First-principles data

* alpha″-Fe8N (101), 16.5 Å film: DFT (r2SCAN) magnetic moment per atom 2.40 μB per atom
* lithium osmium oxide Li3OsO4 in C2/m, (010)-oriented surface, 5.8 Å film: DFT (r2SCAN) (remark: not the ground state) magnetic moment per atom 0.25 μB per atom
* manganese ruthenium arsenide MnRu2As in Fm-3m: DFT (LDA) magnetic moment per atom 0.97 μB per atom
* Fe-Ga compound Fe2Ga3 in P-3m1, (0001)-oriented surface, 4.9 Å film: hybrid DFT (HSE06) magnetic moment per atom 0.86 μB per atom
* CrPd3Au in C2/c, (001) surface, 4.5 Å film: hybrid DFT (HSE06) (remark: not the ground state) magnetic moment per atom 0.80 μB per atom
* Zr-Fe compound Zr3Fe in P4/mmm, (110)-oriented surface, 4.5 Å film: hybrid DFT (HSE06) (remark: doubtful) magnetic moment per atom 0.00 μB per atom
* Co-Ag-Cu compound CoAgCu4 in P4mm, (110)-oriented surface, 3.7 Å film: r²SCAN+rVV10 magnetic moment per atom 0.34 μB per atom
* CrCdO6I in P312, (11-20) surface, 5.1 Å film: r²SCAN+rVV10 (remark: not the ground state) magnetic moment per atom 0.11 μB per atom
* MgMnP in P4/nmm, (100) surface, 3.7 Å film: DFT (r2SCAN) magnetic moment per atom 1.33 μB per atom
* MgAgAs-type ErNiSb (110), 8.8 Å film: DFT (PBEsol) magnetic moment per atom 0.93 μB per atom
* Mn-Co-Ni compound MnCo4Ni4 in I4/mmm: hybrid DFT (HSE06) magnetic moment per atom 1.62 μB per atom
* Nb-Ir compound NbIr, (101) slab, about 9 Å thick, with Mn for the outermost Nb: HISS magnetic moment per atom 0.90 μB per atom
* Mn-Co-Ga compound Mn3Co4Ga in I4/mmm: DFT (PBEsol) (remark: doubtful: it relaxed to a cell whose proportions differ from the given one's by over 8%) magnetic moment per atom 1.50 μB per atom
* magnesium iron germanide MgFe6Ge4, (0001) slab, about 13 Å thick (on the ordered crystal's own axes), with Sn for the outermost Ge: DFT (PBEsol) magnetic moment per atom 0.90 μB per atom
* cobalt copper oxide CoCuO3 in R-3, (11-20)-oriented surface, 9.7 Å film: hybrid DFT (HSE06) magnetic moment per atom 0.30 μB per atom
* holmium oxide Ho2O3 in P-3m1: PBEsol+SOC (remark: not the ground state) magnetic moment per atom 1.55 μB per atom